Simulation summary

| crystal | space group | case | method | result |
|---|---|---|---|---|
| CrB-type TaB | - | - | rSCAN | mean density of states in a window of roughly ±0.2 eV centred on EF 0.203 states/eV per atom; Fermi velocity averaged over the Fermi surface 6.690 10⁵ m/s |
| TiTa2Nb3 | P4/mmm | +1.5% uniaxial strain along [110] | OFR2 | volume 18 Å^3/atom |
| Zr3TaC2N2 | R-3m | +3% biaxial strain in the (0001) plane | r2SCAN | cell parameter a 3.339 Å; unit-cell parameter c 31.14 Å; density 8.397 g/cm³; mean nearest-neighbour distance 2.305 Å; smallest first-neighbour distance of carbon 2.289 Å; longest C–X distance (X = first-shell neighbor) 2.321 Å |
| orthorhombic MoTi2TaP4 | Pmm2, no. 25 | - | LDA | mean density of states in a window of roughly ±0.2 eV centred on EF 0.759 states/eV per atom; spin polarization near EF -3.21 %; largest on-site spin moment 0.080 μB |